DFT results

## Al/Ta co-doped orthorhombic Pbcn Hf0.5Zr0.5O2 with 3.12% Al and 3.12% Ta on the cation sites, σ = 0, single SQS configuration, Hf15Zr15AlTaO64
HSE06 on r²SCAN+rVV10 geometries results
remark: not checked against measurements
highest occupied level relative to that of the polar Pca2_1 phase, aligned at the anions: -0.35 eV
ΔE_CBM vs polar Pca21 phase (anion alignment): 0.17 eV

## TiCl/Al3Ti(110) (Al-terminated)
optB88-vdW//rev-vdW-DF2 results
remark: the same calculation in rev-vdW-DF2 missed its lab check
formation energy (reference species: Ti(s), HCl(g), H2(g)): -1.62 eV

## polar orthorhombic HfO2 (space group 29) with cation-site Mg at 6.25% and compensating O vacancies on 3.12% of the O sublattice, (111) film, in-plane biaxial strain +2%, a single quasi-random Hf30Mg2O62 configuration
HSE06 on r²SCAN+rVV10 geometries results
remark: not checked against measurements
calculated band gap (counting any defect levels): 5.53 eV

## AsH3 adsorbate on a clean NiSi(010) substrate, space group Pnma (No. 62, standard setting), b shortest, molecularly adsorbed at 0.89 per nm²
r²SCAN+rVV10 results
remark: not checked against measurements; the thin slab distorts; the surface is metastable, as it has a lower form; at best metastable, as a reacted form is lower in r2SCAN+rVV10
adsorption energy (negative if bound): -0.99 eV

## gaseous TiCl(NMe2)2, name: chlorobis(dimethylamido)titanium
binary-encounter-Bethe (BEB) theory on Hartree-Fock orbitals with an ωB97M-V threshold results
remark: not checked against measurements; Hartree-Fock's electronic state may differ from DFT's
σ_max (total electron-impact ionization): 21.8 Å²
electron impact energy at maximum σ_ion: 76 eV

## Si(111), with one H on each top Si atom, etch step (*Si)SiF3 → *SiF + SiF2(g) (SiF2 leaving), 1.15 nm² cell
transition-state theory on HSE06-D3(BJ)//r²SCAN+rVV10 results
remark: r2SCAN+rVV10 missed its lab check on barriers; the products lie above the transition state
log10(k [s⁻¹]) of the activated step at 25 °C: -24.9
log10(k [s⁻¹]) of the activated step at 250 °C: -8.5
log10(k [s⁻¹]) of the activated step at 600 °C: 0.3

## Cr adatom on free-standing 1H-WSe2 monolayer with a W monovacancy, adsorbed from above
r²SCAN+rVV10 results
Bader charge of Cr: 1.07 e
Cr magnetic moment (Hirshfeld): 1.57 μB
net spin moment: 0 μB
shortest Cr–Se distance d_min: 2.46 angstrom

## otherwise H-covered Si(001)-2×1, with one C atom in the nearest like top site that isn't bonded to the site, reaction Cl* + H* → HCl(g) (recombinative desorption) at neighbouring atoms of two dimers in one row (Si-Cl and Si-H), 2.36 nm² cell
HSE06-D3(BJ)//r²SCAN+rVV10 results
remark: not checked against measurements
overall reaction energy, products separated: 3.12 eV
reaction energy with products still adsorbed: 2.87 eV
E_des of the gaseous product: 0.25 eV

## one Ne atom on free-standing pristine monolayer 1T-PtSe2, TS geometry for crossing the membrane
r²SCAN+rVV10 results
remark: bonds of the sheet break open; within the noise
imaginary vibrational frequency along the pathway with the membrane atoms frozen: 59 cm-1

## the gas-phase dissociative electron attachment e⁻ + GeMe3(vinyl) → GeMe2(vinyl)⁻ + CH3
B2GP-PLYP-D3(BJ)//ωB97X-D3(BJ) results
remark: not checked against measurements
reaction threshold energy from thermochemistry at 0 K: 2.05 eV

## rutile (titanium(IV) oxide), F at an interstitial site
HSE06 results
remark: a lower state may be missing; the guest may have taken a host atom's site; this method missed its lab check
maximum stable charge state: 1 e

## tritantalum pentanitride (Ta3N5) [Cmcm], Na at an interstitial site, each chemical potential set to the energy per atom of the pure element
HSE06 results
remark: a lower state may be missing; not checked against measurements
formation energy with the Fermi level at midgap: -1.36 eV
lowest-formation-energy charge state at midgap: 1 e
charge-state +1 formation energy (EF at the VB maximum): -2.50 eV

## Br in place of one Ru atom 2.3 Å below the stepped Ru(10-15) surface
RPBE on rescaled rev-vdW-DF2 geometries results
remark: the same calculation in rev-vdW-DF2 missed its lab check on pure metals; metastable, as the impurity lies over 1 eV lower away from the site
energy to replace one ruthenium atom with bromine, referred to gaseous HBr less half a molecule of H2 and to solid ruthenium: 4.45 eV
segregation energy E_seg with respect to the same type of site at a depth of 3.9 Å (negative if this site is favoured): -0.22 eV

## the gas-phase ion-pair formation e⁻ + HfCl(OMe)3 → HfCl(OMe)2⁺ + OCH3⁻ + e⁻
PBE0-D3(BJ)//ωB97X-D3(BJ) results
remark: not checked against measurements
reaction threshold energy from thermochemistry at 0 K: 10.09 eV

## the gas-phase ion-pair formation e⁻ + TaF2Cl3 → TaF2Cl2⁺ + Cl⁻ + e⁻
r²SCAN-D4//ωB97X-D3(BJ) results
remark: not checked against measurements
reaction threshold energy from thermochemistry at 0 K: 7.84 eV

## TiN [Fm-3m], cleavage on the (311) plane, cut between atomic planes 0.64 Å apart, with N outermost on one side and Ti on the other
RPBE on rescaled r²SCAN geometries results
remark: not checked against measurements
Griffith work of fracture after relaxation in a 1×1 in-plane cell (both fracture surfaces together): 4.24 J/m²
unrelaxed work of separation (both surfaces combined): 5.70 J/m²
maximum traction under rigid separation (estimated at the r2SCAN peak-traction opening): 38.2 GPa